First-principles data

| Crystal | Symmetry | Theory | Result | expt. |
|---|---|---|---|---|
| LaPtAl | P-6m2 | r2SCAN | crystallographic density Dx 8.55 g/cm³; energy above the convex hull of competing phases 92 meV atom⁻¹; cohesive energy per atom 5.43 eV atom⁻¹; total density of states (TDOS) at EF 0.68 per eV per atom | - |
| Mo₃BN₅ | Cm | r2SCAN | crystallographic density Dx 6.07 g/cm³; energy above the convex hull of competing phases 82 meV atom⁻¹; cohesive energy per atom 5.89 eV atom⁻¹; total density of states (TDOS) at EF 0.14 per eV per atom | - |
| Mg₂Sb₂O₇ | Fd3̄m | r2SCAN | crystallographic density Dx 5.26 g/cm³; energy above the convex hull of competing phases 143 meV atom⁻¹; cohesive energy per atom 4.58 eV atom⁻¹ | - |
| BaRh₂SiS₆ | P1 | r2SCAN | crystallographic density Dx 4.27 g/cm³; energy above the convex hull of competing phases 72 meV atom⁻¹; cohesive energy per atom 4.56 eV atom⁻¹ | - |
| Cr(BF₄)F₂ | P4̄2m | r²SCAN+U | crystallographic density Dx 3.38 g/cm³; energy above the convex hull of competing phases 188 meV atom⁻¹ | - |
| bixbyite indium(III) oxide | Ia3̄ | r2SCAN | crystallographic density Dx 7.04 g/cm³; cohesive energy per atom 4.51 eV atom⁻¹ | density = 7.14 g/cm³ (cubic Tl2O3 type), cohesive energy = 2152 kJ/mol (cubic, atomization energy at 0 K) |
| CaCuO₂ | P4/mmm | r2SCAN | crystallographic density Dx 4.84 g/cm³; energy above the convex hull of competing phases 8 meV atom⁻¹; cohesive energy per atom 4.92 eV atom⁻¹ | - |
| MnNi₂ | Immm | r2SCAN | crystallographic density Dx 8.38 g/cm³; energy above the convex hull of competing phases 105 meV atom⁻¹; cohesive energy per atom 4.31 eV atom⁻¹; total density of states (TDOS) at EF 0.90 per eV per atom | - |
| ordered In₀.₅Ga₀.₅Sb₂ | R3m | r²SCAN+rVV10 | crystallographic density Dx 5.95 g/cm³; energy above the convex hull of competing phases 80 meV atom⁻¹; cohesive energy per atom 2.87 eV atom⁻¹ | - |
| V₄CrRh | Pmma | r2SCAN | crystallographic density Dx 7.54 g/cm³; energy above the convex hull of competing phases 30 meV atom⁻¹; cohesive energy per atom 4.83 eV atom⁻¹; total density of states (TDOS) at EF 0.39 per eV per atom | - |
| LaMn3AlN4 | P-1 | r2SCAN | crystallographic density Dx 5.83 g/cm³; energy above the convex hull of competing phases 71 meV atom⁻¹; cohesive energy per atom 5.01 eV atom⁻¹ | - |
| Rb₃Na₂SiP₃ | P2₁/c | LAK | crystallographic density Dx 2.85 g/cm³; energy above the convex hull of competing phases 15 meV atom⁻¹ | - |